{"compound": "Ag4TeO4S", "space_group": "P213, no. 198", "system": "P dopant on a S site, 1 of 4 replaced", "method": "PBEsol", "substitutional energy [eV]": -1.91}
{"compound": "LaPd2GeSb", "space_group": "Cmme, no. 67", "system": "Si dopant on a Ge site, 1 of 6 replaced", "method": "PBEsol", "DOS within ~0.4 eV of EF [states/eV per atom]": 0.426}
{"compound": "Hf2Pd9Bi", "space_group": "P4/mmm, no. 123", "system": "neutral Bi-on-Pd antisite (site 1 of 4), relative to the pure elements, supercell of 24 atoms", "method": "r2SCAN+SOC", "remark": "doubtful: it includes the strain energy of another functional's geometry", "defect formation enthalpy ΔHf [eV]": 2.61}
{"compound": "Ir3Si", "space_group": "I4/mcm, no. 140", "method": "PBEsol", "DOS within ~0.2 eV of EF [states/eV per atom]": 0.553}
{"compound": "Bi2O2Se", "space_group": "I4/mmm, no. 139", "system": "Cr dopant on a Bi site, 1 of 10 replaced", "method": "r²SCAN", "remark": "doubtful: the result may have an error that comes from the set-up or the analysis", "max. atomic spin moment ms [μ_B]": 2.719}
{"compound": "In3GaSe4", "space_group": "P-6m2", "system": "P substituting for Se (site 1 of 4), 1 in 24", "method": "r2SCAN+D4", "remark": "doubtful", "total spin moment ms of the cell [μ_B]": 0.125, "max. atomic spin moment ms [μ_B]": 0.039}
{"compound": "BaGe2P2", "space_group": "P42mc, no. 105", "system": "Rb dopant on a Ba site (14-fold site), 1 of 8 replaced", "method": "HSE06", "calculated widest band gap in the vicinity of the Fermi level [eV]": 1.187, "calculated HOMO-LUMO energy gap ΔEHL [eV]": 0.000}
{"compound": "WMo3S2Te6", "space_group": "Imm2, no. 44", "system": "Br dopant on a Te site (next to 3 Mo), 1 of 12 replaced", "method": "HSE06", "calculated widest band gap in the vicinity of the Fermi level [eV]": 0.466, "calculated HOMO-LUMO energy gap ΔEHL [eV]": 0.000}
{"compound": "InAl3P2Sb2", "space_group": "Cmm2, no. 35", "system": "neutral Sb-on-In antisite, relative to the pure elements, supercell of 32 atoms", "method": "r2SCAN+rVV10", "remark": "doubtful: it includes the strain energy of another functional's geometry", "defect formation enthalpy ΔHf [eV]": 1.70}
{"compound": "Ba2PN3", "space_group": "P-1", "system": "(001) surface, 18.8 Å film", "method": "HSE06", "γ_surf [J/m^2]": 0.80}
{"compound": "Mg3MnO4", "space_group": "Cmmm, no. 65", "system": "neutral Mg vacancy (site 2 of 2), simulation box of 32 atoms", "method": "r²SCAN", "mean outward displacement of first-shell atoms from the defect site [Å]": 0.116, "maximum host-atom displacement [Å]": 0.217}
{"compound": "NbSi4C5", "space_group": "P3m1", "system": "neutral Si vacancy (site 4 of 4), 70-atom cell, from the pure elements", "method": "MACE-MPA-0 (machine-learned potential)", "defect formation enthalpy ΔHf [eV]": 6.33}
{"compound": "Zr8Ga4CN3", "space_group": "P-3m1, no. 164", "system": "neutral N vacancy (site 1 of 2), simulation box of 48 atoms", "method": "r²SCAN", "mean outward displacement of first-shell atoms from the defect site [Å]": 0.076, "maximum host-atom displacement [Å]": 0.088}
{"compound": "HfTi2RuO8", "space_group": "Pmmm", "system": "Zr substituting for Ti (site 2 of 2), 1 in 6", "method": "r2SCAN+rVV10", "remark": "not the ground state", "DOS within ~0.4 eV of EF [states/eV per atom]": 0.121, "electron spin polarization in an energy window around EF [%]": -97.15, "total spin moment ms of the cell [μ_B]": 6, "max. atomic spin moment ms [μ_B]": 1.268}
{"compound": "Hf3ZrTi2Ge3", "space_group": "Amm2", "method": "PBEsol", "DOS within ~0.4 eV of EF [states/eV per atom]": 0.648, "energy relative to the composition-weighted average of HfTiGe and HfZrGe in their P-62m forms [meV/atom]": 11.50}
{"compound": "SnSiTe3", "space_group": "P-1, no. 2", "system": "In dopant on a Sn site, 1 of 6 replaced", "method": "PBEsol", "substitutional energy [eV]": 0.12}
{"compound": "PtNi2Cu3Al6", "space_group": "Fmm2, no. 42", "system": "Fe dopant on a Cu site (next to 8 Al, 4 Cu and 2 Ni), 1 of 6 replaced", "method": "PBEsol", "DOS within ~0.4 eV of EF [states/eV per atom]": 0.356, "electron spin polarization in an energy window around EF [%]": -8.43, "total spin moment ms of the cell [μ_B]": 0.787, "max. atomic spin moment ms [μ_B]": 0.804}
{"compound": "Pt2PdSn6", "space_group": "P-3m1", "system": "(10-10) surface, 11.8 Å film", "method": "HSE06", "DOS within ~0.2 eV of EF [states/eV per atom]": 0.391}
{"compound": "Sc2HfB6", "space_group": "P6/mmm, no. 191", "system": "neutral B vacancy, relative to the pure elements, supercell of 27 atoms", "method": "HSE06", "remark": "doubtful: it includes the strain energy of another functional's geometry", "defect formation enthalpy ΔHf [eV]": 4.06}
{"compound": "Ti2Mo3S10", "space_group": "Cm, no. 8", "method": "PET-MAD-S 1.6 (machine-learned potential)", "remark": "doubtful: it includes the strain energy of another functional's geometry", "ΔEf [eV per atom]": -1.14}
{"compound": "FeCo4 (110)", "space_group": "I4/m, no. 87", "system": "13.2 Å thick film", "method": "HSE06", "DOS within ~0.2 eV of EF [states/eV per atom]": 0.278, "electron spin polarization in an energy window around EF [%]": -10.20, "max. atomic spin moment ms [μ_B]": 3.203}
{"compound": "BaAgZn2", "space_group": "R3m", "system": "(11-20) surface, 4.5 Å film", "method": "HISS", "vacuum work function [eV]": 2.79}
{"compound": "Pb6SSe3Te2", "space_group": "Pmm2, no. 25", "system": "Bi dopant on a Pb site (site 1 of 6), 1 of 24 replaced", "method": "AM05", "remark": "doubtful: it includes the strain energy of another functional's geometry", "substitutional energy [eV]": 0.45}
{"compound": "Ca2PdIn (110)", "space_group": "P4/mmm, no. 123", "system": "5.0 Å thick film", "method": "HSE06", "remark": "doubtful: it includes the strain energy of another functional's geometry", "γ_surf [J/m^2]": 0.59}